{"formula": "TlY2CuO4", "sg": "R-3m", "xc": "r²SCAN", "formation energy [eV per atom]": -2.54}
{"formula": "Si4P3H7", "sg": "R3, rhombohedral", "xc": "r²SCAN", "formation energy [eV per atom]": -0.05}
{"formula": "Cs2NaCuCl4 (cesium sodium copper chloride)", "sg": "Fddd, orthorhombic", "xc": "GGA-PBE", "formation energy [eV per atom]": -1.52}
{"formula": "Sr2VMoO6 (strontium vanadium molybdenum oxide)", "sg": "P21/c, monoclinic", "xc": "r²SCAN+U", "formation energy [eV per atom]": -2.80}
{"formula": "rock-salt KBr", "experimental value": "formation enthalpy = -2.03 eV/atom (NaCl type, 298 K)", "xc": "GGA-PBE", "formation energy [eV per atom]": -1.77}
{"formula": "Ba3MoO6 (barium molybdenum oxide)", "sg": "I4/m, tetragonal", "xc": "r²SCAN", "formation energy [eV per atom]": -2.77}
{"formula": "Li2ZrF6 (lithium zirconium fluoride)", "sg": "Fddd, orthorhombic", "xc": "r²SCAN", "formation energy [eV per atom]": -3.64}
{"formula": "Cs6AlSb3 (cesium aluminum antimonide)", "sg": "P21/m, monoclinic", "xc": "r²SCAN+rVV10", "formation energy [eV per atom]": -0.64}
{"formula": "K3TmV2O8", "sg": "P-3m1", "xc": "r²SCAN", "formation energy [eV per atom]": -2.83}
{"formula": "Fe3VO6 (iron vanadium oxide)", "sg": "Pna21, orthorhombic", "xc": "r²SCAN+U+rVV10", "formation energy [eV per atom]": -1.89}
{"formula": "SrCu2SiS4", "sg": "I-42m", "xc": "r²SCAN", "formation energy [eV per atom]": -1.03}
{"formula": "PtC2O2Cl2", "sg": "P-1, triclinic", "xc": "r²SCAN+D4", "formation energy [eV per atom]": -0.74}
{"formula": "Tl3CrCl5 (thallium chromium chloride)", "sg": "I4/mcm, tetragonal", "xc": "r²SCAN+U+rVV10", "formation energy [eV per atom]": -1.14}
{"formula": "Ra2YBiO6 (radium yttrium bismuth oxide)", "sg": "Fm-3m, cubic", "xc": "r²SCANh", "formation energy [eV per atom]": -2.61}
{"formula": "Cs2InGaCl6 (cesium indium gallium chloride)", "sg": "Fm-3m, cubic", "xc": "r²SCAN+rVV10", "formation energy [eV per atom]": -1.76}
{"formula": "Mg3Be2Si5N10", "sg": "P1", "xc": "r²SCAN", "formation energy [eV per atom]": -1.31}
{"formula": "K-Na-In-Bi compound K2NaInBi2", "sg": "P-4m2, tetragonal", "xc": "r²SCAN+rVV10", "formation energy [eV per atom]": -0.51}
{"formula": "Co-Pt-Ga compound Co3Pt4Ga", "sg": "P4/mmm, tetragonal", "xc": "r²SCAN", "formation energy [eV per atom]": -0.26}
{"formula": "MgCu4Si (magnesium copper silicide)", "sg": "F-43m, cubic", "xc": "r²SCAN", "formation energy [eV per atom]": -0.01}
{"formula": "Cs2PdO2 (cesium palladium oxide)", "sg": "C2/m, monoclinic", "case": "spin-restricted", "xc": "r²SCAN+rVV10", "formation energy [eV per atom]": -1.09}
{"formula": "Li2PtBr5", "sg": "P-1", "xc": "r²SCAN+rVV10", "formation energy [eV per atom]": -1.00}
{"formula": "CuBr (copper bromide)", "sg": "Fddd, orthorhombic", "experimental value": "CuBr (A): formation enthalpy = -25 kcal/mol (298 K)", "xc": "rev-vdW-DF2", "formation energy [eV per atom]": -0.20}
{"formula": "CsBaBi", "sg": "P63/mmc", "xc": "r²SCAN+rVV10", "formation energy [eV per atom]": -0.94}
{"formula": "RbSrCaCl5 (rubidium strontium calcium chloride)", "sg": "Ima2, orthorhombic", "xc": "r²SCAN+rVV10", "formation energy [eV per atom]": -2.71}
{"formula": "Na3NbO4 (sodium niobium oxide)", "sg": "I-42m, tetragonal", "xc": "r²SCAN", "formation energy [eV per atom]": -2.37}
{"formula": "HgSnTeO6", "sg": "P42nm, tetragonal", "xc": "r²SCAN+rVV10", "formation energy [eV per atom]": -1.17}
{"formula": "TiVNi2Si2 (titanium vanadium nickel silicide)", "sg": "P21/m, monoclinic", "xc": "r²SCAN", "formation energy [eV per atom]": -0.74}
{"formula": "I", "sg": "Immm, orthorhombic", "xc": "r²SCAN+D3", "formation energy [eV per atom]": 0.09}
{"formula": "TeS2", "sg": "P-3m1", "xc": "r²SCAN+rVV10", "formation energy [eV per atom]": 0.08}
{"formula": "MgTi2B2O", "sg": "Cmmm, orthorhombic", "xc": "GGA-PBE", "formation energy [eV per atom]": -1.25}
{"formula": "Ba2SrV2O8 (barium strontium vanadium oxide)", "sg": "R-3m, rhombohedral", "xc": "r²SCAN", "formation energy [eV per atom]": -3.14}
{"formula": "CaY2H4", "sg": "P-3m1", "xc": "r²SCAN", "formation energy [eV per atom]": -0.57}